1. V2BC (#38), fixed Ti2BC cell: rev-vdW-DF2 DOS near EF (about ±0.2 eV) 0.626 states/eV per atom, Fermi-surface average of vF 3.367 10⁵ m/s
2. LaReSi2 (#63): LDA DOS near EF (about ±0.2 eV) 0.563 states/eV per atom
3. TiTa2Nb3 (#123), -1.5% axial strain in the [110] direction: HSE06 DOS near EF (about ±0.2 eV) 1.388 states/eV per atom, E_strained − E_unstrained 1.316 meV/atom, uniaxial stress (tension positive) -1.671 GPa
4. Cu4As (#87): r²SCAN+D3(BJ) DOS near EF (about ±0.2 eV) 0.282 states/eV per atom
5. CaScCu2Ge2 (#164): LDA DOS near EF (about ±0.2 eV) 0.387 states/eV per atom
6. CaAuAs (#187), +3% axial strain in the [1-100] direction: MN12-SX DOS near EF (about ±0.2 eV) 0.151 states/eV per atom, Fermi-surface average of vF 4.519 10⁵ m/s
7. MnGaGe (#129), ε_biax = -3.6% in the (100) plane, all other strains zero: r2SCAN DOS near EF (about ±0.2 eV) 0.476 states/eV per atom, spin polarization around the Fermi energy 13.35 %, maximum atom-resolved spin moment 2.841 μ_B, E_strained − E_unstrained 23.94 meV/atom, average in-plane normal stress (+ tensile, − compressive) -7.434 GPa [measured: unstrained MnGaGe (Cu2Sb type, P4/nmm): ordered moment = 1.66 μB (for Mn, M(I) site)]
8. InSeH (#2): HSEsol DOS near EF (about ±0.2 eV) 0.187 states/eV per atom
9. ordered Zr0.5Hf0.5N (#59): PBEsol DOS near EF (about ±0.2 eV) 0.304 states/eV per atom, VRH shear modulus G 170.1 GPa, VRH-averaged elastic modulus E 424.2 GPa, Poisson's ratio νH in the Hill approximation 0.247, speed of sound (longitudinal, polycrystalline) 6.883 km/s, polycrystalline shear wave velocity 3.990 km/s
10. epsilon-Cu3Sn (Pmmn), +3% shear strain between [010] and [100]: BEEF-vdW DOS near EF (about ±0.2 eV) 0.273 states/eV per atom, E_strained − E_unstrained 2.166 meV/atom, σ_shear 1.512 GPa
11. Sc3Ga (#139): AM05 DOS near EF (about ±0.2 eV) 1.228 states/eV per atom, Fermi-surface average of vF 1.798 10⁵ m/s
12. Ta2NbRu (P4/mmm), -1.5% biaxial strain in the (100) plane: PBEsol DOS near EF (about ±0.2 eV) 0.508 states/eV per atom, Fermi-surface average of vF 5.532 10⁵ m/s, E_strained − E_unstrained 8.177 meV/atom, average in-plane normal stress (+ tensile, − compressive) -5.542 GPa
13. heazlewoodite (Ni3S2): HISS DOS near EF (about ±0.2 eV) 0.297 states/eV per atom
14. PbHgBe2Te4 (P3m1): LDA DOS near EF (about ±0.2 eV) 0.232 states/eV per atom
15. TaPt2SSe5 (#156), P = 1 GPa: OFR2 DOS near EF (about ±0.2 eV) 0.276 states/eV per atom
16. Ir5RhSi4 (#12), (001) in-plane biaxial strain of +2.4%: PBEsol DOS near EF (about ±0.2 eV) 0.234 states/eV per atom, E_strained − E_unstrained 24.91 meV/atom, average in-plane normal stress (+ tensile, − compressive) 11.45 GPa